Simulation summary

HSE06-D3//r2SCAN+rVV10 predicts that imidazole adsorbed on amorphous SiO2 with 4.1 OH per nm² (not dissociated, surface concentration 0.69E14 cm-2) (remark: the same calculation in r2SCAN+rVV10 missed its lab check; one small patch, and a learned potential made the glass; the surface is metastable, as it has a lower form) has an adsorption energy (negative if bound) of -1.36 eV.